Simulation summary

crystal & system & functional & remark & C_Q(⁷¹Ga) [MHz] \\
\hline
a-InGaZnO$_{4}$ at a low density of 5.24 g/cm³ & Ga atom (bonded to 4 O; 2.43 Å from the defect) at interstitial H (charge +1; as a hydroxyl; nearest metals Ga at 2.4 Å, Zn at 2.5 Å, In at 2.9 Å, Zn at 2.9 Å and Zn at 3.0 Å) & LAK on r2SCAN geometries & such values missed their lab check; a learned potential made the glass; includes a lasting rearrangement of the glass & 20.2 \\